baddeleyite-type HfO2, Be substitutional on Hf, spin-polarized, total moment 0 μB at charge state 0 and 1 μB at charge state -1, not the lowest-energy structure but a metastable one at charge state 0
functional: DFT-HSE06
remark: it has rearranged away from the named sites; the same atoms are lower as another defect; one charge is never the lowest (negative U)
charge-state transition level (0/−1) referenced to the VBM: 1.13 eV
charge-state transition level (0/−1) under the CBM: 4.59 eV

adsorbate-free Cu(111) surface, ordered monolayer of the thiol C4H10S (R-SH → RS* + ½ H2, R = butyl)
functional: BEEF-vdW on rev-vdW-DF2 geometries
remark: this kind of calculation missed its lab check; without the metal adatoms that real thiolates bind
molecular areal density of lowest energy per molecule (candidates 3.64, 4.55 and 5.21): 4.55 molecules/nm²

methylated amorphous SiO2 (a model of SiOCH), with 2.8 Si-CH3 and 1.4 OH per nm², phenol adsorbed, 1.45 nm² cell
functional: transition-state theory on ωB97M-V//r2SCAN+rVV10
remark: not checked against measurements; one patch of a glass that a learned potential made; the slab may have a lower form
Arrhenius activation energy of molecular desorption at 250 °C: 0.78 eV
base-10 logarithm of the rate constant for desorption of the intact molecule in s⁻¹ at 150 °C: 8.2
base-10 logarithm of the rate constant for desorption of the intact molecule in s⁻¹ at 250 °C: 10.0
base-10 logarithm of the rate constant for desorption of the intact molecule in s⁻¹ at 350 °C: 11.2
base-10 logarithm of the rate constant for desorption of the intact molecule in s⁻¹ at 450 °C: 12.0

initially bare Al(111), after adsorbing 14.5 S per nm², reaction 1/2 S2(g) → S(surface), 0.83 nm² cell
functional: rev-vdW-DF2//r2SCAN+rVV10
remark: r2SCAN+rVV10 missed its lab check; a rebuilt layer, which a real surface needn't reach
average reaction energy from zero to this coverage: -2.59 eV
mean differential reaction energy over the coverage step from 10.9 per nm² to this coverage: -2.71 eV

unpassivated silicon (100) in the p(2×2) tilted-dimer structure, B atom (in C2H6B; bonded to 2 C, and to Si of the surface) of reacted BMe3 (split into C2H6B (on Si) and CH3 (on Si)), coverage = 0.85/nm2
functional: r2SCAN on r2SCAN+rVV10 geometries
remark: other products may be lower
Bader effective charge of boron in the ground state: 0.92 e

V_N near the Si3N4/GaN interface on the polar faces of GaN, 4.0 Å from the N-face GaN (000-1) interface (interface 2) into the amorphous Si3N4, bonded to 3 Si
functional: DFT-r2SCAN
remark: one site in one model; one charge is only metastable; the same calculation in HSE06 missed its lab check
(+1/0) charge transition level above the VBM of GaN: 3.04 eV

Ge (Fd-3m), tensile axis [111], superimposed isotropic tension held at 2 GPa, remaining stresses relaxed, with the hydrostatically expanded crystal as the stress and strain reference
functional: DFT-r2SCAN
remark: not checked against measurements
theoretical tensile strength, taken at the first true-stress peak: 12.2 GPa
critical engineering strain εc at peak tensile stress: 16 %

(0001) surface of β-Si3N4 bearing 6.0 NH2 and 6.0 NH per nm², after 2.0 NH2 per nm² were replaced by Cl, reaction NH2(surface) + 1/2 Cl2(g) → Cl(surface) + 1/2 N2(g) + H2(g), 1.50 nm² surface cell
functional: HSE06//r2SCAN+rVV10
remark: not checked against measurements
average reaction energy from zero to this coverage: -0.33 eV

InGaZnO4 (amorphous), Ga atom (bonded to 4 O at 1.82 to 1.92 Å), pristine, quenched model 5
functional: DFT-r2SCAN
remark: such values missed their lab check; a learned potential made the glass
C_Q(⁷¹Ga): -19.2 MHz
quadrupolar asymmetry: 0.65

the gas-phase dissociative electron attachment e⁻ + SeCl(NMe2) → SeCl⁻ + NMe2
functional: ωB97M-V//ωB97X-D3(BJ)
remark: not checked against measurements
thermochemical onset at 0 K: -0.11 eV

monoclinic As2Se3 (P21/c), Ti interstitial defect
functional: r2SCAN+rVV10 with HSE06 band edges
remark: a lower state may be missing; such peaks were too low in GaN
PL band maximum ħω_max for radiative capture of a VBM hole in charge state +1: 1.02 eV

gas-phase reaction Zr(N(CH3)2)4 + Si(NH2)4 → Zr(NHSi(NH2)3)(N(CH3)2)3 + HN(CH3)2, second reactant: a molecular model of an amino group; surface modeled: silicon nitride
functional: r2SCAN-D4//ωB97X-D3(BJ)
remark: not checked against measurements; the new group bends back onto the metal, which a surface may not allow
enthalpy of reaction at 298 K: -34.0 kJ/mol

Mo3Al2C (P4132), r2SCAN structure
functional: LAK + Boltzmann transport with a constant mean free path
remark: the same calculation in r2SCAN missed its lab check
weak-field ordinary Hall coefficient at 295 K: 9.78 ×10⁻¹⁰ m³/C

Si–N bond cleavage in SiH2(NH2)–NHSiH3 (cluster model of H-rich nitride or polysilazane) by H3PO4 in aqueous solution, extra explicit waters: 3, etchant: 1 M, mechanism: associative
functional: PBE0-D3(BJ)/SMD//B3LYP-D4
remark: this method missed its lab check; no saddle was found, so a constrained structure stands in for it
free energy of the third transition state (Si-N bond breaking) with respect to the isolated reactants at 25 °C: -10.6 kJ/mol

Ru3Sn7 (Im-3m), r2SCAN structure
functional: HSE06 + Boltzmann transport with a constant mean free path
remark: the same calculation in r2SCAN missed its lab check
weak-field ordinary Hall coefficient at 295 K: 9.44 ×10⁻¹⁰ m³/C

Si(SiH3)3-F + H2O (aqueous Si-F cleavage assisted by H3PO4, cluster model of halogen-etched Si), 3 more waters included explicitly, 1 mol dm⁻³ etchant, proceeds directly with no adduct
functional: ωB97M-V/SMD//B3LYP-D4
remark: this method missed its lab check; the change with temperature is unreliable
Gibbs free energy of activation ΔG‡ at 80 °C for the greatest climb from the reactants or any previously reached minimum: 85.2 kJ/mol
log10 of the reaction rate per bond in 1/s from the Eyring equation at 80 °C with 1 M etchant: 0.3
Gibbs free energy of activation ΔG‡ at 160 °C for the greatest climb from the reactants or any previously reached minimum: 102.3 kJ/mol
log10 of the reaction rate per bond in 1/s from the Eyring equation at 160 °C with 1 M etchant: 0.6